| Crystal | Space group | System | Method | Remark | Result | experiment |
|---|---|---|---|---|---|---|
| C2 Hf1 Si1 | P6₃mc | (112̄0)-oriented surface, film thickness 8.3 Å | HSE06@PBE | - | ionization potential 4.24 eV | - |
| Ge2 Se2 Sn1 Te1 | P3m1 | (112̄0)-oriented surface, film thickness 8.3 Å | HSEsol | - | computed bandgap energy 1.18 eV | - |
| ordered TaBr₂.₅Cl₁.₅ | Cm | neutral lithium interstitial defect, 30-site supercell | PBE+rVV10L | - | cell spin magnetic moment 0.917 μB; maximum atom-resolved spin moment 0.158 μB | - |
| Ge3Si3N8 | R-3m | C substituting for N (next to 3 Ge and 1 Si), 1 in 16 | revPBE+D3(BJ) | doubtful | cell spin magnetic moment 0.103 μB; maximum atom-resolved spin moment 0.053 μB | - |
| Mn1 P1 S3 | C2/m | manganese-site vanadium, sublattice concentration 1/6 | rev-vdW-DF2 | - | a-axis length 5.959 Å; b 10.34 Å; lattice parameter c 6.689 Å; doped-site bond distance d_avg, averaged over the 6 nearest neighbours 2.498 Å; lattice volume change on a per-atom basis -1.265 % | - |
| K3Sb | P63/mmc | - | PBE0@PBE | - | computed bandgap energy 1.51 eV | band gap = 1.1 eV (hexagonal, n-type photocathode) |
| In1 S2 Se2 Ta1 | P2₁/c | (001)-oriented surface, film thickness 9.5 Å | DFT-r2SCAN | - | ionization potential 5.00 eV | - |
| CuAlTe2 | I-42d | (110) surface, 8.5 Å film | CHGNet 0.3.0 (machine-learned potential) | - | surface energy σ 0.20 J m-2 | - |
| zinc-blende Si₀.₅Ge₀.₅ | - | silicon-site indium, sublattice concentration 1/27 | DFT (LDA) | doubtful: it includes the strain energy of another functional's geometry | ΔE_sub 0.82 eV | - |
| CsCl-type RbI | Pm-3m | Te substituting for I, 1 in 16 | DFT-PBEsol | - | cell spin magnetic moment 1 μB; maximum atom-resolved spin moment 0.716 μB | - |
| NaH4PO5 | P21/m | - | SevenNet-0+D3(BJ) (machine-learned potential) | - | Voigt–Reuss–Hill shear modulus 17.26 GPa; Young's modulus (Voigt–Reuss–Hill average) 45.03 GPa; max. Γ phonon freq. (computed cell) 3354 cm⁻¹; ν_VRH 0.305; polycrystalline longitudinal sound velocity 5.306 km/s; transverse acoustic velocity v_T in polycrystalline form 2.813 km/s | - |
| rock-salt ZrC | - | (001)-oriented surface, film thickness 14.0 Å | DFT-r2SCAN | - | surface energy σ 1.71 J m-2 | ZrC (Fm-3m): mean surface energy = 0.9 J/m² |
| WRe2 | P-3m1 | neutral H interstitial, 24-atom cell | DFT-r2SCAN | - | near-Fermi-level density of states (DOS, window half-width ≈ 0.4 eV) 0.758 states/eV per atom | - |
| Ge1 Mg2 O6 Ti1 | R3 | - | DFT-PBEsol | - | atomic volume 9.9 A^3/atom | - |
| D023 ZrAl₃ | I4/mmm | (100)-oriented surface, film thickness 6.0 Å | EAM (force field) | - | surface energy σ 1.03 J m-2 | - |
| Ga3 Sn1 | Cm | gallium-site zinc (site 1 of 3), sublattice concentration 1/24 | DFT-r2SCAN | doubtful: it includes the strain energy of another functional's geometry | ΔE_sub 0.02 eV | - |